DFT results

Task: estimate the r2SCAN+rVV10 result for SiMe3(NMe2) adsorbed on bare rutile GeO2(110) (coverage 0.93 per nm², reacted: split into SiC3H9 (on O) and C2H6N (on Ge), 1 Si-N bond opened) (remark: not checked against measurements; depends on the slab's thickness; other products may be lower).
Answer: reactive adsorption energy from the gas (negative if exothermic) -2.25 eV

Task: estimate the r2SCAN meta-GGA result for the 13 non-hydroxyl O atoms (those within 4 Å of the defect) at interstitial H (charge -1; as a hydroxyl; nearest metals Ga at 2.3 Å, Ga at 2.6 Å, In at 2.7 Å, Ga at 2.8 Å and Ga at 3.1 Å) in amorphous oxide of In and Ga in the atomic ratio 1:5 (remark: not checked against measurements; a learned potential made the glass; metals trap two of the electrons, and in HSE06 such forms are almost never as stable as charge +1; without the cell's charged background, about 0.2 eV higher per unit of positive charge).
Answer: mean initial-state O 1s binding-energy shift (relative to the same atoms without the defect) -0.04 eV

Q: What does optB88-vdW on rev-vdW-DF2 geometries give for an ordered monolayer of the thiol C18H38S (R-SH → RS* + H*, R = octadecyl, H* on a surface anion) on Al2O3(1-102) (α phase, clean surface) (coverage 4.11 molecules nm⁻², 1 per surface cell) (remark: not checked against measurements)?
A: The reaction energy per molecule (from the uncoated surface and the gas, negative if favourable) is -3.63 eV.

Q: What does DD-r2SCAN give for Al on C's site in 4H-SiC (P63mc) (on the quasi-cubic site of C, net spin 1 μB at charge +2 and 2 μB at charge +1, in a metastable form at charge +1) (remark: the same atoms are lower as another defect; the spin is unsure; such values missed their lab check)?
A: The relaxation energy (charge +2, from the geometry of charge +1) is 0.65 eV, the Huang Rhys factor (charge +2, from the geometry of charge +1) is 16, the effective phonon energy (charge +2, along the +2/+1 configuration coordinate) is 36 meV, the relaxation energy (charge +1, from the geometry of charge +2) is 1.08 eV, the Huang Rhys factor (charge +1, from the geometry of charge +2) is 37 and the effective phonon energy (charge +1, along the +2/+1 configuration coordinate) is 27 meV.

Task: estimate the RPBE//r2SCAN+rVV10 result for the ligand transfer F* + SiFCl3 → Cl* + SiF2Cl2, which hands Cl to a top La atom (originally bonded to 9 F) on LaF3(0001) facet (simulation cell with a 1.33 nm² cross-section parallel to the surface) (remark: r2SCAN+rVV10 missed its lab check on barriers; a lower path may exist; a more strongly bound state lies off this path; other bonds change too).
Answer: overall barrier (largest rise from any state to a later one, desorption included) 0.73 eV

Q: What does rev-vdW-DF2 give for a layer of atomic N on the Si-terminated hexagonal MoSi2(10-11) surface (N coverage of 9.8 atoms/nm²) (remark: this method missed its lab check on pure metals; the layer reconstructs the surface, and other reconstructions may be lower)?
A: The mean adsorption energy per N atom (N taken from gaseous NH3 minus 3/2 H2, negative if exothermic) is 0.05 eV.

Q: What does optB88-vdW//rev-vdW-DF2 give for AlH3(N(CH3)3) adsorbed on Al-terminated Al3Ta(110) precovered with 5.7 I per nm² (1.4 nm² of surface per periodic cell) (remark: the same calculation in rev-vdW-DF2 missed its lab check on clean surfaces; the layer rearranges into a higher form than its reference, and a lower one may exist; an adsorbed state may be short-lived)?
A: The adsorption energy (negative if bound) is -1.70 eV.

Task: estimate the r2SCAN-D4/SMD//B3LYP-D4 result for the reaction CH3C(O)OOH(aq) + Si(OH)3(Si(SiH3)3)(aq) → CH3COOH(aq) + Si(OH)3(OSi(SiH3)3)(aq) (in pure water, 1 M undissociated molecules, continuum solvation only) (remark: checked against only a few measurements).
Answer: Gibbs energy of reaction at 25 °C -490.5 kJ/mol